Computed values

| Compound | Symmetry | System | Functional | Remark | Result |
|---|---|---|---|---|---|
| GaB2N2As | #8 | neutral vacant nitrogen site (Va_N) (4-fold site), 36 atoms per supercell | DFT-PBE | doubtful | net μ_spin per cell 1 μ_B |
| bixbyite Y2O3 | - | neutral interstitial lithium (Li_i), 40 atoms per supercell | WC | - | net μ_spin per cell 0.926 μ_B; largest atomic spin magnetic moment 0.074 μ_B |
| β-Sn3N4 | - | neutral vacant nitrogen site (Va_N) (site 2 of 2), 28 atoms per supercell | vdW-DF-C09 | doubtful | net μ_spin per cell 0.308 μ_B; largest atomic spin magnetic moment 0.061 μ_B |
| HfSTe | - | V substituting for Hf in a sheet, under +2% of biaxial strain in its plane, 25% V | PBEsol+U | doubtful: the moment doesn't fit the electron count, so bands are partly filled on this k-mesh | net μ_spin per cell 2 μ_B; largest atomic spin magnetic moment 2.011 μ_B |
| BN | #187 | silicon substituting for nitrogen (Si_N) (site 2 of 2), substituted fraction x = 1/18 | r2SCAN+rVV10 | - | net μ_spin per cell 1 μ_B; largest atomic spin magnetic moment 0.273 μ_B |
| 3C-SiC | F-43m | In substituting for Si, 1 in 27 | PBEsol+D3 | doubtful: the moment doesn't fit the electron count, so bands are partly filled on this k-mesh | net μ_spin per cell 0.735 μ_B; largest atomic spin magnetic moment 0.069 μ_B |
| Mg8S7Se | #156 | phosphorus substituting for sulfur (P_S) (site 3 of 7), 4.76% P doping | mBJ | - | net μ_spin per cell 1 μ_B; largest atomic spin magnetic moment 0.372 μ_B |
| open-framework Si (Si24) | - | neutral vacancy (Va_Si) (site 1 of 3), 36 atoms per supercell | DFT (LDA) | doubtful: the moment doesn't fit the electron count, so bands are partly filled on this k-mesh | net μ_spin per cell 0.683 μ_B; largest atomic spin magnetic moment 0.433 μ_B |
| HfSnSe4 | #164 | antimony substituting for tin (Sb_Sn), substituted fraction x = 1/4 | PBE+rVV10L | doubtful | net μ_spin per cell 0.305 μ_B; largest atomic spin magnetic moment 0.038 μ_B |
| SnO2 | #152 | gallium substituting for tin (Ga_Sn), 16.7% Ga doping | DFT-PBE | - | net μ_spin per cell 1 μ_B; largest atomic spin magnetic moment 0.417 μ_B |
| Ge3Si3N8 | #9 | vanadium substituting for germanium (site 2 of 3), substituted fraction x = 1/6 | DFT-PBE | doubtful | net μ_spin per cell 1 μ_B |
| GaAlN2 | P3m1 | Pb substituting for Ga (site 1 of 2), 1 in 8 | HSEsol | doubtful | net μ_spin per cell 0.500 μ_B; largest atomic spin magnetic moment 0.124 μ_B |